First-principles data

r²SCAN+U predicts that Cs2CdCoO4 (#82) has an E_f of -1.3 eV atom⁻¹.
r2SCAN predicts that Hf3Ti2GeO12 (#88) has an E_f of -3.3 eV atom⁻¹.
r2SCAN predicts that TiTa10Nb3C7 (#143) has an E_f of -0.7 eV atom⁻¹.
r²SCAN+rVV10 predicts that InGaHf2N2Cl2 (#147) has an E_f of -1.6 eV atom⁻¹.
r²SCAN+rVV10 gives ZnIn2GeN4 (I-4) an E_f of -0.2 eV atom⁻¹.
r2SCAN predicts that HgCdIn4Se8 (#216) has an E_f of -0.6 eV atom⁻¹.
r²SCAN+U predicts that Cs2MnO3 (#63) has an E_f of -1.8 eV atom⁻¹.
r2SCAN gives Cs3SrBiZrTe3 (#14) an E_f of -1.2 eV atom⁻¹.
HSE06+D3 predicts that LiBTe2 (#122) has an E_f of -0.3 eV atom⁻¹.
HSE06 predicts that AgIrS2 (R3m) has an E_f of -0.4 eV atom⁻¹.
r²SCAN+rVV10 predicts that Nb2SiTe4 (#14) has an E_f of -0.6 eV atom⁻¹.
PBEsol gives Pd2Cu5Be5 (P4/nmm) an E_f of -0.3 eV atom⁻¹.
r²SCAN+rVV10 predicts that W4B4Se11S (P-3m1) has an E_f of -0.5 eV atom⁻¹.
r2SCAN predicts that Cu2Si2As3P (#31) has an E_f of -0.1 eV atom⁻¹.
r2SCAN predicts that Sn2GeTe3 (Pnma) has an E_f of -0.2 eV atom⁻¹.
r2SCAN predicts that Zn2GeS4 (#121) has an E_f of -0.7 eV atom⁻¹.
r2SCAN predicts that cubic Mg2Sn has an E_f of -0.3 eV atom⁻¹. Experimentally, it has a formation enthalpy of -76.57 kJ/mol.
r2SCAN gives NaCaAg2 (#225) an E_f of -0.1 eV atom⁻¹.
r²SCAN+rVV10 predicts that MoAs2Te2 (#166) has an E_f of -0.2 eV atom⁻¹.
r2SCAN gives Sr8Be2GeSi5B4O28 (P-4) an E_f of -3.0 eV atom⁻¹.
r2SCAN gives Ti4NbO5 (#12) an E_f of -2.6 eV atom⁻¹.
HSE06 gives MgTeO4 (#65) an E_f of -1.6 eV atom⁻¹.
r2SCAN gives Lu4HfO8 (Cmcm) an E_f of -3.8 eV atom⁻¹.
r2SCAN predicts that Na3AuB3H3 (#204) has an E_f of -0.2 eV atom⁻¹.
r2SCAN gives Pb3SeS2 (#139) an E_f of -0.7 eV atom⁻¹.
r2SCAN gives ScAlO3 (P21/c) an E_f of -3.5 eV atom⁻¹.
r2SCAN gives MgGeSe3 (Pm) an E_f of -0.7 eV atom⁻¹.
r²SCAN+D4 predicts that GeO(SeO3) (#62) has an E_f of -1.3 eV atom⁻¹.
r2SCAN gives FeCoSi4 (#166) an E_f of -0.2 eV atom⁻¹.
rev-vdW-DF2 predicts that Mg2Ir (#139) has an E_f of -0.3 eV atom⁻¹.
HSE06 gives pyrochlore Lu2Sn2O7 an E_f of -2.6 eV atom⁻¹.
r2SCAN predicts that V2N (#136) has an E_f of -1.0 eV atom⁻¹. Experiment gives V2N (P-31m) a formation enthalpy of -264.5 kJ/mol, or -0.9138 eV/atom (298 K).